Simulation summary

## OsSi in Pm-3m
r²SCAN+rVV10 results
magnetic moment: 0.0 μB per atom

## ordered AlOBr0.5Cl0.5 in #25
r²SCAN+rVV10 results
shear modulus: 37 GPa
Young's modulus: 91 GPa

## Sr8LaRh in #166
r2SCAN results
volume: 52 Å³ per atom

## MgFe2CrO6 in #33
r2SCAN results
formation energy: -2.1 eV per atom

## AgRhP2S6 in #163
r2SCAN results
volume: 21 Å³ per atom

## Li2Cu2IrO6 in C2/m
r²SCAN linear response results
magnon speed by linear response: 42.8 km/s

## LaYO2Cl2 in #51
r2SCAN results
magnetic moment: 0.0 μB per atom

## Sr2Pd3Au3Ga4 in #191
r2SCAN results
formation energy: -0.6 eV per atom

## Rb3Gd5O9 in P3m1
r2SCAN results
magnetic moment: 0.0 μB per atom

## LaRh(BO3)2 in #148
r²SCAN+rVV10 results
volume: 11 Å³ per atom

## Ti5MoSi4 in #83
r2SCAN results
formation energy: -0.8 eV per atom

## KLaTc2O6 in #51, transition: Néel
PBE force theorem, mean field results
mean-field Néel temperature by the force theorem: 1114 K